Computed values

Rh2FeSi in Cmcm by HSE => theoretical band gap 0.00 eV
K2Mo3O10 in C2/c by HSE => theoretical band gap 4.85 eV
SnGe3Se4 in Pm by HSE => theoretical band gap 1.19 eV
PbGdF5 in C2/c by HSE => theoretical band gap 6.53 eV
LuCr4Am3O12 in Pm by HSE => theoretical band gap 3.04 eV
HgSbI3 in R-3 by r²SCAN+rVV10 => theoretical band gap 1.57 eV
LiAg2Br2Cl in Cmc21 by HSE => theoretical band gap 3.42 eV
FrNi(SeO4)2 in P-1 by HSE => theoretical band gap 2.21 eV
Ba2AlSe4 in P21/c by r²SCAN+rVV10 => theoretical band gap 1.31 eV
La5BiTe4 in I4/mmm by HSE => theoretical band gap 0.00 eV
Hf2ZrPd4Sb4 in Pm by HSE => theoretical band gap 0.00 eV
orthorhombic ZnSiN2 by HSE => theoretical band gap 4.86 eV
Na2CrTi2Te6 in P-1 by HSE => theoretical band gap 0.30 eV
Mg2PuN3 in Pnma by r²SCAN => theoretical band gap 0.81 eV
MnNi14Pt in Amm2 by r²SCAN => theoretical band gap 0.00 eV
Sr10(AsO4)6S in P-3 by HSE => theoretical band gap 4.18 eV
TlNbO3 in R-3 by HSE => theoretical band gap 3.10 eV
K2TlAs in P21/m by HSE => theoretical band gap 0.90 eV
BaCaCrF7 in P21/c by HSE => theoretical band gap 5.79 eV
SrNi3Si2 in P63/mmc by r²SCAN => theoretical band gap 0.00 eV
C5H7N3O3 in P21/c by r²SCAN+rVV10 => theoretical band gap 3.72 eV
CoCr(PO4)2 in P21/m by HSE => theoretical band gap 2.30 eV
GeSiS3 in P21/c by HSE => theoretical band gap 2.90 eV
BaPtO3 in P63cm by HSE => theoretical band gap 3.70 eV